Computed values

W native oxide, modeled as a-WO$_{3}$ with 4.1 OH/nm², reaction O-H* + MoOCl4 → O-MoOCl3* + HCl, A = 1.46 nm², P = 10 Pa by transition-state theory on rev-vdW-DF2//r2SCAN+rVV10 (remark: this method missed its lab check on sticking probabilities; a lower path may exist; one patch of a glass that a learned potential made; the saddle may be that of another motion) → Arrhenius activation energy of the reaction from the adsorbed state at 250 °C 0.67 eV, log10 of the surface reaction rate constant relative to the adsorbed state, k in s⁻¹, T = 250 °C 6.8, log k$_{b}$ (base 10, backward reaction, s⁻¹) at 250 °C 8.5, log10 of the reaction probability per surface collision at 250 °C -3.7
W ad-cluster of 5 atoms on Ta(110), not reacted with the substrate by GGA-PBEsol (remark: the same calculation in r2SCAN+rVV10 missed its lab check) → energy of the heaped or upright form less the flat-lying form 1.43 eV
surface reaction BHOC(CH$_{3}$)(CHC(CH$_{3}$)(O))_ads → acac_ads + BH_ads on Rh(211), acac: acetylacetonate by r2SCAN+rVV10//rev-vdW-DF2 (remark: not checked against measurements; a bond is so stretched that an adsorbate may be little more than its pieces; the slab's lower magnetic state isn't used) → Δ$_{r}$E for separately adsorbed species -0.25 eV
amorphous 3:1:2 indium-gallium-zinc oxide, Ga atom (bonded to 4 O; 2.88 Å from the defect) at interstitial H (charge +1; as a hydroxyl; nearest metals Zn at 2.4 Å, In at 2.5 Å, Ga at 2.6 Å, Ga at 2.9 Å and In at 2.9 Å) by r²SCAN (remark: not checked against measurements; a learned potential made the glass; includes a lasting rearrangement of the glass; without the cell's charged background, about 0.2 eV higher per unit of positive charge; with the core hole its sign may differ) → initial-state Ga 1s core-level shift (CLS) from the mean Ga binding energy in the defect-free film -0.20 eV, initial-state chemical shift of the Ga 1s XPS binding energy from the same atom's defect-free value 0.07 eV
CF$_{2}$(ads) on bare α-phase Al$_{2}$O$_{3}$(0001), coverage 0.73 × 10¹⁴ cm⁻², molecular state by RPA+rSE@PBEsol//r2SCAN+rVV10 (remark: not checked against measurements; at best metastable, as a reacted form is lower in r2SCAN+rVV10) → E$_{ad}$ (negative values indicate attraction to the surface) -1.15 eV
CoCl$_{2}$(10$\bar{1}$4) facet, reaction Co(hfac)* + Cl* → Co vacancy + CoCl(hfac)(g) at a top Co atom (originally bonded to 5 Cl), surface area of 1.49 nm² per cell by r2SCAN+rVV10 (remark: not checked against measurements) → ΔE$_{des}$ of the etch product 2.11 eV
*RuCl(CO) → *Ru(CO) + *Cl over Ru(0001) by harmonic transition-state theory on optB88-vdW//rev-vdW-DF2 (remark: the same calculation in rev-vdW-DF2 missed its lab check on barriers) → log10 of the forward rate coefficient in s⁻¹ at 200 °C 8.5, log10 of the forward rate coefficient in s⁻¹ at 300 °C 9.2, log10 of the forward rate coefficient in s⁻¹ at 400 °C 9.7, log10 of the site-normalized backward rate constant in s⁻¹ at unit coverages, 300 °C 10.9
N on O's site with added H near the interface of amorphous HfO2 on amorphous InGaZn4O7, 2.7 Å into the amorphous InGaZn4O7 from interface 1 by r²SCAN (remark: one site in one model; includes a wider rearrangement of the stack; the passivant doesn't stay bonded at the defect; not checked against measurements) → energy change on passivation, atoms exchanged with H$_{2}$ molecules, Fermi level at midgap of amorphous InGaZn$_{4}$O$_{7}$ (negative if exothermic) -1.53 eV
amorphous SiO2 with 4.1 OH per nm², reaction Mo(CO)6 → Mo(CO)5* + CO at a full inhibitor layer of (dimethylamino)trimethylsilane (bound by SiMe3(NMe2) + H* → SiC3H9* + C2H7N; 2.8 per nm²), 1.45 nm² cell, gas at 10 Pa by transition-state theory on optB88-vdW//r2SCAN+rVV10 (remark: not checked against measurements; one patch of a glass that a learned potential made; the slab has a lower form; with estimated vibrations) → Arrhenius activation energy of the reaction from the adsorbed state at 250 °C 2.08 eV, log10 of the surface reaction rate constant relative to the adsorbed state, k in s⁻¹, T = 250 °C -8.0, log k$_{b}$ (base 10, backward reaction, s⁻¹) at 250 °C 7.0, log10 of the reaction probability per surface collision at 250 °C -18.5
a-SiCN:H (39 at.% H, Si$_{36}$N$_{22}$C$_{28}$H$_{54}$), reaction Si-C + CH3OH → Si-OCH3 + H-C of one molecule with one Si-C bond, at one 1.96 Å Si–C linkage selected for a low-energy saddle point, target Si bonded to 1 N and 3 C, leaving C to 1 H and 3 Si, with Si–C–X angles of 102°, 111° and 121° by rev-vdW-DF2 on r2SCAN+rVV10 geometries (remark: the same calculation in r2SCAN+rVV10 missed its lab check on reaction energies; the glass is a bond-switching model) → reaction energy ΔE referenced to the isolated molecule and the bare glass, negative if favorable -1.08 eV
antiparallel bilayer of MoS2 in AbA BaB stacking, anion positions in capital letters, lowest atomic plane first by r2SCAN+rVV10 → spacing of the atomic planes bounding the van der Waals gap 3.124 Å, interlayer shear mode of rigid layers 21.2 cm^-1, interlayer breathing frequency ω$_{LB}$ in the rigid-layer model 37.6 cm^-1
an isolated pair of neutral Hf and Ta atoms, lowest electronic state found, classical scattering by the repulsive part of the potential, Ta striking Hf at rest, by laboratory energy by scalar-relativistic r2SCAN (remark: not checked against measurements) → S$_{n}$ at 201 eV 502 eV Å², S$_{n}$ at 604 eV 1020 eV Å², S$_{n}$ at 2014 eV 2090 eV Å², S$_{n}$ at 6041 eV 3740 eV Å²
gas-phase dissociative ionization e⁻ + Te(OH)(OMe) → Te(OMe) + OH⁺ + 2 e⁻ by r2SCAN-D4//ωB97X-D3(BJ) (remark: not checked against measurements) → thermodynamic threshold energy at 0 K 15.76 eV
the aqueous cleavage of the Si-Ge bond of Si(GeH3)(OH)2-GeH3 (a cluster model of SiGe) by HO2⁻ (keeping its O-O bond), 3 further explicit waters, etchant at 1 mol/L, associative path by ωB97M-V/SMD//B3LYP-D4 (remark: this method missed its lab check) → ΔG(separated reactants → reactant complex) at 25 °C -16.5 kJ mol⁻¹, ΔG of TS1 for Si-O bond formation at 25 °C with respect to the separate reactants 19.2 kJ mol⁻¹, Gibbs free energy of the first intermediate (adduct) relative to the separated reactants at 25 °C -10.3 kJ mol⁻¹, free energy of the second transition state (Si–Ge bond breaking) relative to the isolated reactants at 25 °C -4.4 kJ mol⁻¹, ΔG of the second intermediate vs. separated reactants (bond broken, new group bound to the center, 25 °C) -23.7 kJ mol⁻¹, G$_{rel}$ of the 3rd TS (H transfer, T = 25 °C, zero at separated reactants) -6.6 kJ mol⁻¹
S/Cu(111) with 9.1 S atoms nm⁻² adsorbed on the originally clean surface, surface area of 0.66 nm² per cell by r2SCAN+rVV10 (remark: a rebuilt layer, which a real surface needn't reach; from a provisional projection) → average ICOHP per intact Cu–Cu back bond before the surface is modified, for a lifted surface Cu that goes on to bind 2 added S -0.91 eV, post-modification mean ICOHP of intact back-bonds to Cu, for lifted surface Cu bonded to 2 added S -0.52 eV
free-standing (0001) film of 5 cation layers cut from layered hexagonal (P63/mmc) ZnO, indices defined for lattice constants 3.4, 3.4, 4.4 Å, nothing adsorbed by r2SCAN+rVV10 (remark: not checked against measurements; the k-mesh can miss a band edge) → EA (bulk band edge, mean of both faces) 4.27 eV